Calculated properties

We ran LDA on r2SCAN+rVV10 geometries on a free-standing Hf0.5Zr0.5O2 slab (parent phase: polar orthorhombic Pca21, orientation: (010), cation layers: 6) (polar axis c, Hf and Zr in alternate planes, 2×1 cell, bare, doped with 2 La for Hf and 1 O vacancy per 53 Å² cell, dopants in the middle layers) (remark: not checked against measurements; the doped film is only metastable) and found that its La solution energy with hexagonal La2O3 as reactant and monoclinic HfO2 as product is -0.101 eV per La and its size of the change in the vacuum-level discontinuity caused by doping is 0.60 eV.

We ran CCSD(T)//ωB97X-D3(BJ) on gaseous Te(OH)(OtBu) (name: (tert-butoxo)(hydroxo)tellurium) (remark: not checked against measurements) and found that its vertical IP is 8.10 eV, its IE_ad is 7.84 eV, its AEA is 1.04 eV and its vertical detachment energy of the anion is 2.71 eV.

When the Ta-La pair (TaHf–LaHf) in HfZrO4 [Pc] (polar orthorhombic phase, Hf and Zr in alternate (001) planes, charge +1, spin 1/2, about C1 symmetry, nucleus: Ta with 7 O at 1.87 to 2.27 Å, part of the defect, 3.75 Å from the atom with the most spin) is calculated with r2SCAN on HSE06 geometries (remark: a lower, rearranged state exists), the site spin magnetisation (Voronoi-cell integration) is 0.000 electrons.

When an additional B atom in a-TiN (in one cell, at the most stable site, with nearby atoms N 1.49, Ti 2.14, Ti 2.23, Ti 2.33, Ti 2.38, Ti 2.56, Ti 2.73 Å away) is calculated with r2SCAN (remark: a most stable site has a host atom moved to another place, and a lower one may have been missed; a learned potential made the glass), the vibrational frequency ν_min of B (lowest of 3 modes, fixed host) is 373 cm^-1, the B vibrational frequency (host atoms fixed, middle of three modes) is 596 cm^-1 and the vibration frequency of the stiffest of the three boron modes in a static host is 800 cm^-1.

When the H-vacancy pair (H_{i}–V_{O}) in monoclinic HfO2 [P2_1/c] (on the O site with 3 Hf neighbours at a mean 2.08 Å, net spin 0 μB at charge +3 and 1 μB at charge +2) is calculated with HISS + one-dimensional multiphonon theory with HSE06 coupling (remark: one charge is never the lowest (negative U); the pair isn't bound at some charges; from an extrapolated curve; other routes probably dominate; such values missed their lab check badly, and real capture can be far faster), the σ_n(T = 300 K) for direct multiphonon capture of an electron at a defect of charge +3 is 9.1e-17 cm².

We ran r2SCAN on carbon trapped by the cobalt vacancy in CoTi [Pm-3m] (C next to 2 Co and 4 Ti) (remark: run without spin, though r2SCAN and PBEsol would make the crystal ferromagnetic) and found that its Bader charge on C is -1.65 e and its Bader atomic volume of carbon is 10.3 Å³.

When a regular Ga-O bond near the interface of Al2O3 on Al0.25Ga0.75N(0001) (0.1 Å into the amorphous Al2O3 from interface 1, the Ga face, (0001), of Al0.25Ga0.75N against Al2O3, total charge 0, reaction: Ga-O + H2 → Ga-H + H-O) is calculated with HISS (remark: one path at one site in one model; not checked against measurements), the activation barrier in the forward direction is 0.83 eV, the E_a,rev is 0.47 eV and the energy change of the reaction (products minus reactants) is 0.36 eV.

When an O atom (bonded to 2 In and 2 Zn; 3.50 Å from the defect) at an O vacancy (charge +2; the missing O was bonded to 1 In and 3 Zn; nearest metals Zn at 1.9 Å, Zn at 2.3 Å, In at 2.3 Å, Zn at 2.6 Å and Zn at 2.9 Å) in amorphous indium-zinc oxide (1:2 In:Zn) is calculated with r2SCAN (remark: not checked against measurements; a learned potential made the glass; without the cell's charged background, about 0.2 eV higher per unit of positive charge; with the core hole its sign may differ), the initial-state chemical shift of the O 1s binding energy from its mean in the defect-free film is 0.05 eV and the defect-induced initial-state shift in the O 1s binding energy of the same atom is -0.08 eV.

We ran HSE06 on r2SCAN+rVV10 geometries on polar o-HfO2 with 6.25% of the cations replaced by Mg and 3.12% of the O sites left vacant as compensation ((001) film at -2% biaxial strain, one quasi-random Hf30Mg2O62 cell, uniform polarization reversal through the tetragonal structure) (remark: not checked against measurements; the tetragonal structure is distorted) and found that its switching barrier E_b is 42.8 meV per formula unit.

We ran LC-ωPBE-D3(BJ)/SMD//B3LYP-D4 on the breaking of the Si-Ge bond in a cluster model of SiGe, SiH2(OH)-Ge(SiH3)3, on reaction with HF2⁻ in the aqueous phase (3 further explicit waters, etchant at 1 mol/L, associative path) (remark: this method missed its lab check; no saddle was found, so a constrained structure stands in for it) and found that its Gibbs free energy of the first transition state (Si-F bond formation) relative to the separated reactants at 25 °C is 43.1 kJ mol⁻¹.

When one impact of a neutral 25 eV Xe atom on initially bare Si(100), with buckled dimers (p(2×2)), after adding 13.5 F per nm² (incident along the normal, on a line that passes 0.72 Å from F 1.0 Å above the top and 1.81 Å from Si 0.2 Å below the top, slab at 0 K) is calculated with r2SCAN (remark: not checked against measurements; a longer run might end differently; one trajectory, not a mean), the ΔE from the pre-impact slab and free projectile to the relaxed slab and everything that left it, at rest is 4.13 eV.

We ran spin-polarized r2SCAN+rVV10 on geometries relaxed without spin on a shorted capacitor of tetragonal (P42/nmc) Hf0.5Zr0.5O2 (100) between O-ended IrO2(100) electrodes (8 cation planes thick, ordered alloy, clamped to the polar phase's lattice, pseudocubic indices, fourfold axis in the plane along the polar phase's long axis, rutile IrO2 strained to fit the film, abrupt single-domain model) (remark: the same calculation in HSE06 missed its lab check; an electrode reconstructed) and found that its n-type Schottky barrier height Φ_Bn (mean of the two interfaces) is 2.66 eV and its hole injection barrier averaged over the top and bottom electrodes is 2.06 eV.

We ran LAK ΔSCF on r2SCAN geometries on an O atom (of a hydroxyl; neighbours Zn at 1.96 Å (which has 4 O), Zn at 1.97 Å (4 O), In at 2.46 Å (5 O); H at 0.973 Å; 0.97 Å from the defect) at interstitial H (charge -1; as a hydroxyl; nearest metals Zn at 2.3 Å, Zn at 2.4 Å, Zn at 2.7 Å, In at 2.7 Å and In at 3.0 Å) in amorphous indium-zinc oxide (2:1 In:Zn) (remark: a learned potential made the glass; it may ionize in a larger cell; metals trap two of the electrons, and in HSE06 such forms are almost never as stable as charge +1; without the cell's charged background, about 0.2 eV higher per unit of positive charge) and found that its O 1s XPS binding energy shift vs. the mean over O atoms in the defect-free film is 1.95 eV.

We ran PBEsol on the band of the skeletal bend at CH bonded to two C and Ir (mixed with the skeletal bend at Ir bonded to two C and 9 Ir; bend of CH bonded to two C and Ir; the highest in wavenumber of 3 such; 2 modes per cell) at the reacting site before the step C5H5* + H* → CpH (earlier: CpH dissociates at a bond to H) on clean (111) surface of iridium (1.0 nm² cell) (remark: such values missed their lab check in r2SCAN+rVV10) and found that its harmonic band position averaged over modes with intensities as weights is 747 cm^-1.

We ran r2SCAN on an O atom (bonded to 1 In and 2 Ga; 3.76 Å from the defect) at interstitial H (charge -1; as a hydroxyl; nearest metals Zn at 2.2 Å, In at 2.4 Å, In at 2.6 Å, In at 2.8 Å and Ga at 3.3 Å) in amorphous InGaZnO_x (In/Ga/Zn molar ratio 2/3/1) (remark: not checked against measurements; a learned potential made the glass; metals trap two of the electrons, and in HSE06 such forms are almost never as stable as charge +1; without the cell's charged background, about 0.2 eV higher per unit of positive charge; with the core hole its sign may differ) and found that its initial-state chemical shift of the O 1s binding energy from its mean in the defect-free film is 0.24 eV and its defect-induced initial-state shift in the O 1s binding energy of the same atom is 0.62 eV.

When the gas-phase dissociative ionization e⁻ + ScH(iPr)2 → ScH(iPr)⁺ + iPr + 2 e⁻ is calculated with ωB97M-V//ωB97X-D3(BJ) (remark: not checked against measurements), the thermochemical reaction threshold ΔE(0 K) is 8.26 eV.